First-principles data

We ran DFT (PBE) on Ba₇HgTe₆ (C2/m) and found that its V/N is 44.1 A^3/atom.

When NaTl₃F₄ (R3̄m) is calculated with DFT (PBE), the V/N is 20.2 A^3/atom.